| Compound | Space group | System | lab value | Method | Remark | Result |
|---|---|---|---|---|---|---|
| rhombohedral Ni1 O8 Se2 Sr1 | R-3, rhombohedral | (10-14)-oriented surface, terminated by O over O and O | - | r2SCAN+U | - | offset of occupied surface levels above the VB edge 0.15 eV; mean in-plane tensile surface stress 0.8 N/m |
| ferroelectric orthorhombic hafnium oxide | - | (210)-oriented surface, terminated by HfO over HfO and O, from the bulk band edges | HfO2 (phase not stated): electron affinity = 2.7 eV | r2SCAN | - | electron affinity (EA) 2.06 eV |
| monoclinic N3 Sc1 W1 | P2_1/m, monoclinic | N vacancy, site 2e at 0.78 0.25 0.76 | - | r2SCAN with HSE06 band edges | further charges may be stable | 0–0 transition energy for hole capture starting from charge state +2 1.61 eV; relaxation energy for hole capture in charge state +2 0.68 eV; ⟨ħω⟩ (h⁺ capture, initial q = +2) 49 meV; lower bound on the HR factor for hole capture at charge +2 13.9; crossing-point barrier for nonradiative multiphonon hole capture by the center in charge state +2 0.32 eV; peak emission energy E_em for hole capture at charge +2 (if radiative) 0.93 eV |
| tetragonal P4 Si1 Sn1 Zn2 | I-4, tetragonal | H at an interstitial site | - | r2SCAN with HSE06 band edges | - | (1+/1-) transition level above the valence band 1.28 eV; (1+/1-) transition level below the conduction band 0.67 eV |
| triclinic O9 Y1 Zr4 | P1, triclinic | (10-1)-oriented surface, terminated by 4 O over Zr, from the bulk band edges | - | HSE06 | - | electron affinity (EA) 1.99 eV |
| AgAlTeSe | Cc | (11-1) surface, ending in Te over Al, from the bulk band edges | - | HSE06 | - | electron affinity (EA) 3.85 eV |
| rhombohedral ordered Mg0.5Cd0.5O | R-3m, rhombohedral | Cd-site In, in the growth that favours it most | - | r2SCAN with HSE06 band edges | - | defect formation energy ΔH_D,q (q = +1, E_F = E_V) -2.38 eV; defect formation energy ΔH_D,q (q = 0, E_F = E_V) 0.54 eV |
| orthorhombic Ag1 F4 Na1 Zn1 | Imma, orthorhombic | F vacancy, site 8i at 0.23 0.25 0.04 | - | r2SCAN with HSE06 band edges | - | (1+/1-) transition level above the valence band 2.84 eV; (1+/1-) transition level below the conduction band 0.93 eV |
| hexagonal Fe2 Ga3 Ti3 | P-62m, hexagonal | (11-20)-oriented surface, terminated by 2 Ga over Ga | - | r2SCAN | - | work function 4.67 eV |
| MnV4Se8 | F-43m | (110) surface, ending in Se (out of VSe) over half a plane of Se, V (out of VSe) and MnV2Se4 | - | r2SCAN | - | surface relaxation Δz of the outer Se atoms (relative to the slab center, outward positive) 0.15 angstrom |
| Ruddlesden–Popper Sr2FeO3F | - | neutral F vacancy, F-rich | - | r2SCAN+U | ends as O on F's site beside a vacancy of O | formation enthalpy 5.96 eV |
| orthorhombic Nb2 O14 S3 | Pna2_1, orthorhombic | O vacancy, site 4a at 0.12 0.65 0.23 | - | HSE06 | - | (2+/1+) double donor level above the valence band 2.27 eV; (2+/1+) double donor level below the conduction band 2.47 eV; (1+/0) donor level above the valence band 3.51 eV; (1+/0) donor level below the conduction band 1.24 eV |
| monoclinic As2 S2 Se1 | P2_1/c, monoclinic | (100)-oriented surface, terminated by S over As, from the bulk band edges | - | r2SCAN+rVV10 | - | VBM depth below vacuum 5.58 eV |
| monoclinic CaAl2O4 (monocalcium aluminate) | P2_1/m, monoclinic | O vacancy (V(O)) diffusion, ion charge: -2, path: the easiest that leads in all three directions | - | r2SCAN on a learned potential's paths | - | energy barrier for 3D migration 4.15 eV |
| monoclinic Ge1 Pd1 S2 Se1 | C2/m, monoclinic | Pd-site Ni | - | HSE06 | - | (1+/0) donor level above the valence band 0.03 eV; (1+/0) donor level below the conduction band 2.01 eV |
| monoclinic Bi2 O4 Sr1 | C2/m, monoclinic | native O interstitial, in the growth that favours it most | - | r2SCAN+rVV10 with HSE06 band edges | - | midgap formation energy 1.25 eV |
| hexagonal gallium phosphide | - | native Ga interstitial, in the growth that favours it most | - | r2SCAN with HSE06 band edges | further charges may be stable | defect formation energy ΔH_D,q (q = +2, E_F = E_V) 2.00 eV; defect formation energy ΔH_D,q (q = +1, E_F = E_V) 1.85 eV; defect formation energy ΔH_D,q (q = 0, E_F = E_V) 3.99 eV |
| β-gallium oxide | - | O–Ge complex (O(i)–Ge(Ga)) | - | PBE0 | - | pair binding energy (Ge(Ga)¹⁺ + O(i)¹⁺ ⇌ (Ge(Ga)-O(i))²⁺, energy released on pairing) -0.61 eV; pair binding energy (Ge(Ga)¹⁺ + O(i)⁰ ⇌ (Ge(Ga)-O(i))¹⁺, energy released on pairing) -0.02 eV; pair binding energy (Ge(Ga)¹⁺ + O(i)²⁻ ⇌ (Ge(Ga)-O(i))¹⁻, energy released on pairing) 1.21 eV |
| orthorhombic Cu2 Ga5 Sr1 | Immm, orthorhombic | (011)-oriented surface, terminated by half a plane of Sr over Ga | - | r2SCAN | - | surface relaxation Δz of the outer Sr atoms (relative to the slab center, outward positive) -0.19 angstrom |
| tetragonal SrFe2As2 (Sr-122) | I4/mmm, tetragonal | neutral Sr vacancy, Sr-rich | - | r2SCAN | - | formation energy of the unrelaxed defect 3.36 eV; total magnetic moment change ΔM 0.0 μ_B |
| α-barium pyrophosphate | - | (001)-oriented surface, terminated by Ba over 2 O, from the bulk band edges | - | r2SCAN | - | VBM depth below vacuum 5.71 eV |
| thortveitite (scandium disilicate) | - | Sc-site Co | - | HSE06 | - | (3+/0) transition level above the valence band 0.19 eV; (3+/0) transition level below the conduction band 6.20 eV; (0/1-) acceptor level above the valence band 2.16 eV; (0/1-) acceptor level below the conduction band 4.23 eV |
| Sc5ZrNi4 | P4/mmm | (100) surface, ending in ZrNi3 (out of ZrNi4) over 5 Sc | - | r2SCAN | - | work function 3.95 eV |
| monoclinic Mn3 Ni2 O8 | C2/m, monoclinic | (110)-oriented surface, terminated by O over O and Ni | - | r2SCAN+U | - | offset of occupied surface levels above the VB edge 0.42 eV; offset of the empty surface band minimum below the bulk CBM 0.33 eV; mean in-plane tensile surface stress 0.7 N/m |